Computed values

SiOCH model surface of methylated a-SiO2 (2.8 Si-CH3/nm², 1.4 OH/nm²), reaction [C2H3O2]* + Ru(dmpd)2 → dmpd* + [C2H3O2]Ru(dmpd) (Ru(dmpd)2 = bis(2,4-dimethylpentadienyl)ruthenium) at a full inhibitor layer of acetic acid (bound by AcOH + OH* → C2H3O2* + H2O; 0.7 per nm²), surface cell area 1.45 nm², p = 10 Pa
functional: transition-state theory on r2SCAN+rVV10
remark: not checked against measurements; a higher saddle may lie on the way; a spectator ligand has slipped on or left its metal; from a constrained structure, not a true saddle; one patch of a glass that a learned potential made; the by-product is still bonded; the slab may have a lower form; with estimated vibrations
log10 of the net rate per site in s⁻¹, ignoring competing reactions (150 °C): -38.0
log10 of the net rate per site in s⁻¹, ignoring competing reactions (250 °C): -30.8
log10 of the net rate per site in s⁻¹, ignoring competing reactions (350 °C): -26.0